Calculated properties

BEEF-vdW predicts that Li3AsSe3S (space group Cm) has an E_form of -0.8 eV/atom.